We ran RPBE on AgCoAl(100) (space group #107) (thickness t = 7.2 Å) and found that its WF is 3.90 eV.

We ran LDA on WGe2 (space group I4/mmm) (remark: doubtful: it includes the strain energy of another functional's geometry) and found that its formation energy per atom is -0.03 eV per atom.

We ran PBE on MgCdSSe(11-20) (space group #156) (thickness t = 4.2 Å) and found that its mean nearest-neighbour (NN) spacing is 2.449 Å, its z_max − z_min of the slab's atomic positions is 2.787 Å and its minimum atomic pair distance r_min is 2.381 Å.

When a neutral Ga vacancy (5-fold site) in LaPdGa3 (space group I-4m2) (25-atom cell, from the pure elements) is calculated with MACE-MPA-0 (machine-learned potential), the formation energy E_f is 0.96 eV.

When GaAsP2Se6 (space group #146) is calculated with PET-OMAD-S (machine-learned potential) (remark: doubtful: it includes the strain energy of another functional's geometry), the formation energy per atom is -0.06 eV per atom.

We ran PBE+D3 on InAl3AsPSb2 (space group #8) and found that its V/N is 27.0 Å^3/atom.

When NaYBi (space group #139) is calculated with PET-OMAD-S (machine-learned potential), the V/N is 31.5 Å^3/atom.

Experiment gives CrP (Pnma) a formation enthalpy of -106.7 kJ/mol (298 K, relative to red phosphorus). We ran PBE on MnP-type CrP and found that its formation energy per atom is -0.56 eV per atom.

When MoSi2-type AlAu2 (space group I4/mmm) is calculated with PBEsol, the density of states N(E) averaged over approximately EF ± 0.2 eV is 0.233 states/eV per atom and the mean Fermi speed is 11.65 10⁵ m/s.

We ran r2SCAN on CSi11 (space group #5) and found that its V/N is 18.1 Å^3/atom.

When P substituting for C (site 2 of 3) in SnSi5C6 (space group P31m) (1 in 18) is calculated with r2SCAN, the lattice parameter a is 5.523 Å, the c lattice constant is 5.230 Å, the average of the 4 shortest interatomic distances from the doping site is 2.201 Å and the relative change in volume per atom is 3.384 %.

We ran PBE on Sr2NF(11-20) (space group #166) (thickness t = 7.6 Å) and found that its valence band maximum below the vacuum level is 2.41 eV.